First-principles data

Ir(111), with a quarter layer of O in fcc hollows (2×2), surface Ir atom (bonded to O and 9 Ir, and to Zr of the adsorbate; 1.3 Å below the adsorbate-free surface's top heavy atom) beside intact adsorbed Zr(NMe2)4, coverage 0.98 per nm² | r2SCAN on r2SCAN+rVV10 geometries | Ir Bader charge (ground state) -0.04 e | atoms-in-molecules (AIM) charge on Ir with the core vacancy present and its charge counted -0.18 e